First-principles data

With r²SCAN, we obtain for Y4P3Se [Pm-3m] a theoretical density of 4.75 g/cm3, an energy above the convex hull of competing phases of 19 meV per atom, a cohesive energy per atom of 5.61 eV/atom and a N(EF) of 0.20 per eV per atom.
With r2SCAN+rVV10, we obtain for Lu2C2IBr [Cm] a theoretical density of 7.49 g/cm3, an energy above the convex hull of competing phases of 37 meV per atom, a cohesive energy per atom of 5.68 eV/atom and a N(EF) of 0.25 per eV per atom.
With r2SCAN+D4, we obtain for Bi2GeTe3 [P4/mmm] a theoretical density of 7.48 g/cm3, an energy above the convex hull of competing phases of 175 meV per atom and a N(EF) of 0.31 per eV per atom.
Calculations on AlBeRe2Si2 [P4mm] with r²SCAN yield a theoretical density of 10.07 g/cm3, a cohesive energy per atom of 5.64 eV/atom and a N(EF) of 0.542 per eV per atom.
With r2SCAN+rVV10, we obtain for GeNb2Te4 [P21/c] a theoretical density of 6.86 g/cm3, an energy above the convex hull of competing phases of -24 meV per atom and a cohesive energy per atom of 4.49 eV/atom.
With r2SCAN+rVV10, we obtain for YScSCl2 [P3m1] a theoretical density of 3.54 g/cm3, an energy above the convex hull of competing phases of 12 meV per atom, a cohesive energy per atom of 5.18 eV/atom and a N(EF) of 0.38 per eV per atom.
Calculations on InPt5P [P4/mmm] with r²SCAN yield a theoretical density of 16.88 g/cm3, a cohesive energy per atom of 5.39 eV/atom and a N(EF) of 0.177 per eV per atom.
Calculations on orthorhombic magnesium silicon nitride with r2SCAN+rVV10 yield a theoretical density of 3.16 g/cm3, an energy above the convex hull of competing phases of -215 meV per atom and a cohesive energy per atom of 5.48 eV/atom. Measurements on it find a density of 3140 kg/m³ (ceramic, 300 K).